DFT results

* InGaAs$_2$ (Cmmm): HSE12s+SOC (remark: doubtful: it includes the strain energy of another functional's geometry) mixing enthalpy with respect to P42/mnm InAs and P42/mnm GaAs 13.97 meV atom⁻¹
* In$_3$GaAs$_4$ (Amm2): DFT-LDA (remark: doubtful: it includes the strain energy of another functional's geometry) mixing enthalpy with respect to P42/mnm InAs and P42/mnm GaAs 14.81 meV atom⁻¹